First-principles data

crystal & symmetry & case & theory & remark & result \\
\hline
TaN (tantalum nitride) & Fm-3m, no. 225 & under uniaxial tension along [110], all other stress components relaxed & r2SCAN & in r2SCAN the structure is unstable, or nearly so, even before it's strained & volume change at 1% tensile strain 0.2 %; volume change at 2.5% tensile strain 0.5 %; volume change at 5% tensile strain 0.9 %; volume change at 6.2% tensile strain 1.1 %; volume change at 6.9% tensile strain 1.1 %; volume change at 7.2% tensile strain 1.2 % \\
reaction W(C6H6)(CO)2(g) + e⁻ → W(C6H6)(CO)⁺(g) + CO(g) + 2e⁻ & - & - & PBE0-D3(BJ)//ωB97X-D3(BJ) & not checked against measurements & reaction threshold energy from thermochemistry at 0 K 9.09 eV \\
wet-etch reaction in which HF in water breaks the Si-Si bond of silicon modeled as a SiH2(OH)-SiF3 cluster & - & 3 additional explicit water molecules, 1 M etchant, associative mechanism & PBE0-D3(BJ)/SMD//B3LYP-D4 & this method missed its lab check & Gibbs free energy barrier at 25 °C (largest rise from the reactants or any preceding minimum, including off-path minima) 42.8 kJ mol⁻¹; log10 of the Eyring rate constant per bond (s⁻¹) at 25 °C and 1 M etchant 5.3 \\
2H-aluminum nitride & - & V(Al) center, charge 0, spin 3/2, about C3v symmetry, nucleus: Al with 4 N at 1.87 to 1.89 Å, 1.88 Å from the atom with the most spin, mean of 3 alike & r²SCAN on HSE06 geometries & - & quadrupole coupling constant CQ(²⁷Al) 2.66 MHz; atomic spin population (Voronoi partitioning) 0.002 electrons \\
Si(100)-(2×1) slab with one OH at the same end of every dimer in a row and one H at the opposite end & - & C atom (in C2H4O2; bonded to 3 H and C) of reacted acetic acid (inserted into a surface Si-Si bond), surface coverage 0.85 nm⁻² & PBEsol ΔSCF on r²SCAN+rVV10 geometries & other products may be lower & EB(C 1s) (adsorbate-free surface E_vac = 0, calibrated to one experimental line) 289.57 eV \\
CH3C(CH)CH2* dissociation into CH3CCH2* and CH* on the N/Ti-terminated TiN(100) surface & - & - & r²SCAN+rVV10//rev-vdW-DF2 & the same calculation in rev-vdW-DF2 missed its lab check & activation barrier relative to the adsorbed reactant 1.91 eV \\
reaction Rh(C2H4)2(acac)(g) + 3 H2O(g) → Rh(s) + 2 C2H4(g) + 5 CO(g) + 13/2 H2(g) & - & acac: acetylacetonate & optB88-vdW//rev-vdW-DF2 & this method missed its lab check, putting depositions too far uphill & ΔE_elec of reaction 7.95 eV; ΔrG at 200 °C, pi = 1 bar for every gas 0.03 eV; ΔrG at 300 °C, pi = 1 bar for every gas -1.28 eV; ΔrG at 400 °C, pi = 1 bar for every gas -2.59 eV \\
bare Cu(111) & - & reaction [C4H9S]* + Hf(OiPr)4 → OiPr* + [C4H9S]Hf(OiPr)3* (Hf(OiPr)4 = tetraisopropoxohafnium) at a full inhibitor layer of butanethiol (bound by BuSH → C4H9S* + ½ H2; 6.1 per nm²), 1.48 nm² cell & rev-vdW-DF2//r²SCAN+rVV10 & not checked against measurements; a product has no bond to the surface, and might desorb; a surface atom is drawn up, over an unknown barrier & reaction energy before product desorption, relative to the separated reactants 1.98 eV \\
adatom of ruthenium on the Os2Al3-type Ru2Al3(110) surface terminated by both Al and Ru atoms & - & unreconstructed surface & r2SCAN & not checked against measurements; its lowest form is Ru on Al's site plus Al adatom; uses lower magnetic states in which it wasn't relaxed; this ideal face wouldn't be stable in equilibrium & harmonic TST attempt frequency for the hop across [-110] 6.6 THz; TS imaginary frequency, magnitude, across [-110] 2.1 THz \\
N_O in a-InGaZnO4 (cooling rate 3 K/ps) & - & at an O site with original In–O bond lengths of 2.06, 2.09 and 2.10 Å & r2SCAN & a learned potential made the glass; not checked against measurements, and a related check on crystals missed; the RPA puts such levels lower in energy; one site in one model & trap depth Ec − Et (+/−) 0.61 eV \\
amorphous oxide with a metal composition of In:Ga:Zn = 1:1:4 & - & O atom (bonded to 1 Ga and 3 Zn; 3.84 Å from the defect) at an O vacancy (charge +2; the missing O was bonded to 2 In and 2 Zn; nearest metals Zn at 2.4 Å, In at 2.4 Å, In at 2.4 Å, Zn at 2.9 Å and Zn at 3.4 Å) & HSE06 on r²SCAN geometries & such values missed their lab check; a learned potential made the glass & C_Q (e²qQ/h) of ¹⁷O -3.98 MHz \\
free pair of neutral tellurium and bismuth atoms & - & projectile: Bi, target: Te at rest, energy: lab frame, scattering: classical, potential: repulsive part, state: lowest found & scalar-relativistic r²SCAN & not checked against measurements & nuclear contribution to the stopping cross section at 264 eV 776 eV Å²; nuclear contribution to the stopping cross section at 791 eV 1520 eV Å²; nuclear contribution to the stopping cross section at 2638 eV 2950 eV Å²; nuclear contribution to the stopping cross section at 7913 eV 4910 eV Å² \\
H-covered Si(001)-2×1 & - & reaction GaCl3(g) + H* → GaCl2* + HCl(g) (exchange with a surface group; the two bonds swap partners) at a surface Ge atom next to Ge, 2.36 nm² cell & ωB97M-V//r²SCAN+rVV10 & not checked against measurements & barrier height referenced to the adsorbed state 1.34 eV; energy of the transition state above the separated reactants 0.64 eV; activation energy of the reverse reaction starting from the adsorbed products 0.99 eV; energetic span of the reaction path, desorption included (largest rise from any state to a later one) 1.34 eV \\
an adatom of Sb on free-standing monolayer 2H-WS2 & - & - & HSE06 & such values missed their lab check & trap level Et − Ev (+/0) 0.53 eV; donor ionization energy (+/0) 1.83 eV; absolute (+1/0) transition level (vacuum level = 0) -5.58 eV \\
loss of the CH3C(CH2)CC(CH2)CH3 ligand from Ru(CH3C(CH2)CC(CH2)CH3)* to the Ru(10-11) surface, leaving Ru* & - & - & harmonic transition-state theory on optB88-vdW//rev-vdW-DF2 & the same calculation in rev-vdW-DF2 missed its lab check on barriers; only an estimate, as no saddle converged & log10 of the forward rate coefficient in s⁻¹ at 200 °C 7.0; log10 of the forward rate coefficient in s⁻¹ at 300 °C 8.2; log10 of the forward rate coefficient in s⁻¹ at 400 °C 9.0; 300 °C reverse rate constant per site at unit coverages, log10(k/s⁻¹) 4.6 \\
cleavage of hydrogen from surface-bound PH3, with PH2 and H both staying adsorbed, on θ-CuAl2(001) terminated by aluminum & - & - & rev-vdW-DF2 & this method missed its lab check & activation barrier relative to the adsorbed reactant 0.58 eV; TS energy vs. gas-phase reactant 0.06 eV \\